DFT results

Crystal  Symmetry  Method  Lowest ω_opt(Γ) (< 0 if imaginary) [1/cm]
La₆AuAg₂  P3̄m1, no. 164  PET-OMAD-S (machine-learned potential)  22.61